Computed values

tetragonal MoZr$_3$N$_6$ (P4$_2$/nnm) by r2SCAN meta-GGA => ΔH$_f$ -1.2 eV/atom
cubic Co$_2$FeHf$_3$N (Fd$\bar{3}$m) by r2SCAN meta-GGA => ΔH$_f$ -0.8 eV/atom